{"formula": "AlGaN2", "sg": "#156", "case": "neutral N vacancy (next to 1 Al and 3 Ga), 32-atom cell, from the pure elements", "xc": "PBEsol", "formation energy [eV]": 3.98}
{"formula": "Ti3MnPd4", "sg": "P4/mmm", "case": "(110) surface, 8.7 Å film", "xc": "HSE06", "remark": "doubtful: it includes the strain energy of another functional's geometry", "surface energy [J/m2]": 1.99}
{"formula": "Ti4CoSn", "sg": "#124", "xc": "PET-OMat-S (machine-learned potential)", "volume [Å³/atom]": 17.2}
{"formula": "FeCoAl2(110) surface", "sg": "#225", "case": "8.0 Å film", "xc": "r2SCAN", "remark": "doubtful: it includes the strain energy of another functional's geometry", "surface energy [J/m2]": 2.21}
{"formula": "V5Al(100) surface", "sg": "#65", "case": "8.6 Å film", "xc": "rev-vdW-DF2", "remark": "doubtful: it includes the strain energy of another functional's geometry", "surface energy [J/m2]": 2.59}
{"formula": "ferruccite (NaBF4)", "sg": "#63", "case": "(100) facet, 6.8 Å film", "xc": "r²SCAN+D4", "electron affinity [eV]": 0.94}
{"formula": "NbRu5NiAl5", "sg": "I-4m2", "case": "neutral N interstitial, 24-atom cell, from the pure elements", "xc": "PET-OMAD-S (machine-learned potential)", "formation energy [eV]": 1.38}
{"formula": "TaN", "sg": "I41md", "case": "O substituting for N, 1 in 18", "xc": "r2SCAN", "lattice constant a [Å]": 2.905, "lattice constant c [Å]": 10.24, "mean distance from the doped site to its 6 nearest neighbours [Å]": 2.259, "change in volume per atom [%]": 0.196}